Computed values

TaNbO₅ (space group C2/m) by DFT (PBEsol) => alloy formation enthalpy from the Cmmm parent compounds Ta₂O₅ and Nb₂O₅ -0.107 meV per atom
ordered Ta₀.₅Nb₁.₅O₅ (space group Cm) by r2SCAN meta-GGA (remark: doubtful: the cell and its end members may not have kept one structure) => alloy formation enthalpy from the Cmmm parent compounds Ta₂O₅ and Nb₂O₅ -0.267 meV per atom